DFT results

Compound, Space group, Case, Method, Remark, Result
gaseous NbS, -, name: niobium monosulfide, binary-encounter-Bethe (BEB) theory on Hartree-Fock orbitals with an ωB97M-V threshold, not checked against measurements; Hartree-Fock's electronic state may differ from DFT's, total electron-impact ionization cross section at 50 eV 10.5 Å²; total electron-impact ionization cross section at 70 eV 10.3 Å²; total electron-impact ionization cross section at 100 eV 9.52 Å²; total electron-impact ionization cross section at 200 eV 7.07 Å²; total electron-impact ionization cross section at 500 eV 3.96 Å²; total electron-impact ionization cross section at 1000 eV 2.36 Å²
wurtzite-type Ga0.75Sc0.25N with yttrium substituted on 16.7% of the cation sites, -, "stress-free, single Ga28Sc12Y8N48 special quasirandom structure, collective polarization reversal through the hexagonal-BN-like intermediate", HSE06 on r²SCAN+rVV10 geometries, not checked against measurements, ferroelectric switching barrier 170.5 meV per formula unit
"loss of one H atom from adsorbed CH3CC to the surface, forming CH2CC* and H*, on Al-terminated RuAl(100)", -, -, optB88-vdW//rev-vdW-DF2, not checked against measurements, "surface reaction energy ΔE, each adsorbate in its own cell 0.14 eV"
centrosymmetric orthorhombic (Pbcn) HfO2 with Sm dopants on 6.25% of the metal sites and dopant-compensating vacancies on 1.56% of the O sites, -, "stress-free, Hf30Sm2O63 SQS supercell, one configuration", DFT-r2SCAN, not checked against measurements, energy referenced to the polar Pca21 structure 49.7 meV per formula unit
the gas-phase dissociative ionization e⁻ + ReO2Cl3 → ReO2Cl2⁺ + Cl + 2 e⁻, -, -, ωB97M-V//ωB97X-D3(BJ), not checked against measurements, thermochemical reaction threshold ΔE(0 K) 10.82 eV
gas-phase DEA reaction PHBr + e⁻ → PBr + H⁻, -, -, B2GP-PLYP-D3(BJ)//ωB97X-D3(BJ), not checked against measurements, thermochemical reaction threshold ΔE(0 K) 2.45 eV
SrAu5, P6/mmm, -, r²SCAN+SOC + Boltzmann transport, the same calculation in r2SCAN missed its lab check, "electron mean free path in the a direction at 295 K, as the ρλ product over the electron-phonon resistivity 6.56 nm; EMFP at 295 K, ∥ c (ρλ product / phonon-limited resistivity) 8.75 nm; current-weighted electron mean free path along the a axis at 295 K 7.54 nm; current-weighted average electronic mean free path in the c direction at 295 K 9.32 nm"
gas-phase ion-pair formation e⁻ + Mo(iPrCp)2H2 → Mo(iPrCp)2H⁺ (rearranged) + H⁻ + e⁻, -, -, B2GP-PLYP-D3(BJ)//ωB97X-D3(BJ), not checked against measurements; a ground state's spin is unsure, thermochemical reaction threshold ΔE(0 K) 8.00 eV
SnAuLi2, #216, r²SCAN geometry, DFT-r2SCAN, -, mean Fermi velocity vF 11.4 ×10⁵ m/s
a-InGaZnO (In:Ga:Zn = 1:2:1), -, metal atom (of those within 4 Å) whose 1s level changes most at an O vacancy (charge +2), LAK on r²SCAN geometries, such values missed their lab check; a learned potential made the glass; some sites include a lasting rearrangement of the glass, average magnitude of C_Q(⁶⁷Zn) over 5 such Zn sites 40.3 MHz; smallest absolute ⁶⁷Zn quadrupole coupling constant C_Q among 5 sites occupied by Zn 27.8 MHz; greatest magnitude of C_Q = e²qQ/h for ⁶⁷Zn among 5 sites where the species is Zn 56.9 MHz; 1σ spread in the magnitude of C_Q(⁶⁷Zn) across 5 Zn sites 11.6 MHz; absolute ⁷¹Ga C_Q (mean of 7 sites where that metal is Ga) 28.7 MHz; magnitude of the weakest ⁷¹Ga NMR quadrupolar coupling C_Q among 7 such Ga sites 9.5 MHz
the reaction Ni(Cp)* + O* → Ni* + cyclo[CH(O)CHCHCHCH]* on Ni(111), -, -, RPBE//rev-vdW-DF2, this method puts whole depositions too far uphill, "surface reaction energy ΔE, each adsorbate in its own cell 1.85 eV"
Fe, #229, "interstitial N atom (N_i), FM order, NH3/H2 atmosphere with 1 bar of each gas, with compound formation suppressed", r²SCAN on rescaled RPBE geometries, "the same calculation in RPBE missed its lab check on heats of solution; this functional tends to overestimate metals' moments; beyond the dilute limit, so only a formal value", log10 of the equilibrium concentration of dissolved N in atoms per host atom at 400 °C -0.8; log10 of the equilibrium concentration of dissolved N in atoms per host atom at 800 °C 0.4
bixbyite In2O3, -, "Zn replacing In paired with an In vacancy (ZnIn–VIn), charge -1, spin 1/2, on the In site with 6 O at a mean 2.18 Å and the In site with 6 O at a mean 2.19 Å, about C1 symmetry, nucleus: O with 1 O at 1.31 Å and 1 In at 2.35 Å, 1.31 Å from the atom with the most spin", DFT-HSE06, -, p-projected spin magnetization within the atom's PAW sphere 0.344 electrons
bare Mo(110) surface, -, "reaction MoO2Cl2 → MoOCl2* + O* at a full inhibitor layer of CF3COOH (bound by CF3COOH → C2OF3* + O* + ½ H2; 3.9 per nm²), 10 Pa gas pressure, 1.54 nm² cell", transition-state theory on r²SCAN+rVV10, "not checked against measurements; its electronic state is in doubt; the product can fall back, so it assumes a further step that takes 1 s; with estimated vibrations", "log₁₀ of the net reaction rate per surface site (s⁻¹) at 250 °C, side reactions ignored -2.4; log₁₀ of the net reaction rate per surface site (s⁻¹) at 400 °C, side reactions ignored -2.4; log₁₀ of the net reaction rate per surface site (s⁻¹) at 550 °C, side reactions ignored -4.4"
m-ZrO2, -, "N replacing O (NO), O_3c site, defect charge -1, N_def = 1×10²⁰ cm⁻³, scattering by carriers omitted, directional average", HSE06 (partly with r²SCAN force constants) + T-matrix and Boltzmann transport, the same calculation in r2SCAN missed its lab check on dopants that give free carriers; the defect's scattering is probably a little low; the host's anharmonic force constants fit less well than usual, lattice contribution to the thermal conductivity at 200 K 17.6 W m-1 K-1; lattice contribution to the thermal conductivity at 400 K 8.06 W m-1 K-1; lattice contribution to the thermal conductivity at 600 K 5.54 W m-1 K-1
gas-phase dissociative ionization e⁻ + GeCl(OEt) → Ge(OEt) + Cl⁺ + 2 e⁻, -, -, PBE0-D3(BJ)//ωB97X-D3(BJ), not checked against measurements, thermochemical reaction threshold ΔE(0 K) 17.27 eV
AlOF (amorphous), -, "reaction Al* + F* + Sn(acac)2(g) → Al(acac)* + SnF(acac)(g) at a top Al atom (originally bonded to 4 F and 2 O), 1.39 nm² supercell with the surface rebuilt", HSE06-D3(BJ)//r²SCAN+rVV10, not checked against measurements; one site of one small amorphous model, reaction energy ΔE for taking up the ligand -1.33 eV
wurtzite AlN with 25% Mg and 12.5% Ta on the cation sublattice, -, "(0001) thin film, in-plane biaxial strain -1%, one Al30Mg12Ta6N48 quasirandom supercell, homogeneous ferroelectric switching along the path through the planar h-BN-like configuration", DFT (LDA), the same calculation in r2SCAN+rVV10 missed its lab check; real films switch at far lower fields, "intrinsic Ec from the steepest slope of the path (forward) 24.4 MV/cm; Ec (intrinsic, max. path slope, backward) 22.9 MV/cm"
amorphous InGaZnO4 (cooled at 270 K/ps), -, "Ga atom (bonded to 4 O; 2.62 Å from the defect) at interstitial H (charge +1; as a hydroxyl; nearest metals Ga at 2.4 Å, Ga at 2.6 Å, In at 2.7 Å, In at 2.8 Å and Ga at 2.9 Å)", HSE06 on r²SCAN geometries, such values missed their lab check; a learned potential made the glass, C_Q(⁷¹Ga) 22.4 MHz
"Hf0.5Zr0.5O2:Si (polar orthorhombic, Pca2_1) with Si on 6.25% of cation sites and 1.56% of O sites vacant, the vacancies uncompensated", -, "mechanically free, single Hf15Zr15Si2O63 SQS, monodomain, long axis as 1, polarization as 3, sign of P taken from the fluorite reference", DFT-HSE06, not checked against measurements; the polar phase is strongly distorted, elastic stiffness coefficient c11 (Voigt notation) 252 GPa; elastic stiffness coefficient c22 (Voigt notation) 376 GPa; elastic stiffness coefficient c33 (Voigt notation) 374 GPa; elastic stiffness coefficient c23 (Voigt notation) 122 GPa; elastic stiffness coefficient c13 (Voigt notation) 61 GPa; elastic stiffness coefficient c12 (Voigt notation) 101 GPa
"SiMe3(NMe2) adsorbed on hydroxylated monoclinic HfO2(001), with 7.6 bridging OH per nm²", -, "undissociated, 0.95 molecules/nm²", ωB97M-V//r²SCAN+rVV10, not checked against measurements, adsorbate binding energy Eb (more negative = stronger binding) -0.97 eV
(CH3)3CNH2 adspecies on the Si termination of TaSi2(10-12), -, -, optB88-vdW//rev-vdW-DF2, the same calculation in rev-vdW-DF2 missed its lab check, adsorption energy ΔE_ads (exothermic negative) -1.20 eV; E_f [CH4(g)/NH3(g)/H2(g) reference] 1.40 eV
"threefold-coordinated Ge atom with one dangling bond and three Ge neighbours, near the interface between GeO2 and Ge(001)", -, "1.4 Å on the Ge side of interface 2, EF − E_VBM(Ge) = 0, against free H2 molecules", DFT-r2SCAN, one site in one model; not checked against measurements, formation energy of the defect in charge state +1 relative to the same site passivated by hydrogen 0.96 eV; formation energy of the defect in charge state 0 relative to the same site passivated by hydrogen 0.50 eV; formation energy of the defect in charge state -1 relative to the same site passivated by hydrogen 0.42 eV
zinc-blende GaAs, F-43m, "Y on Ga's site, neutral", DFT-r2SCAN, -, Y displacement from the ideal lattice site 0.00 angstrom